First-principles data

Fe2BP3O12 (P63/m)
functional: optB88-vdW
spin moment at the Fe site: 3.75 μ_B

Fe2B2O5 (P-1)
functional: GGA-PBEsol
spin moment at the Fe site: 3.34 μ_B

Fe2Ca3Si3O12 (Ia-3d)
functional: LDA
spin moment at the Fe site: 3.74 μ_B

inverse spinel Fe2MgO4 (Imma)
functional: PBE+U
spin moment at the Fe site: 3.84 μ_B
observed: Fe2MgO4 (spinel, Fd-3m): ordered moment 3.89 μB (for Fe, Fe3+ on tetrahedral A site, 14 mol% Mg on A sites, neutron diffraction)